With rev-vdW-DF2, we obtain for the reaction SiBrI2* → SiI2* + Br* on Si-terminated TaSi2(10-12) a Br–Si distance in the transition state, breaking bond of 3.10 Å, a magnitude of the TS imaginary frequency with the slab atoms held fixed of 51 cm-1, a net Bader charge on the adsorbate in the activated complex of -0.63 e and an E_ZPE(TS) − E_ZPE(IS) of -0.01 eV.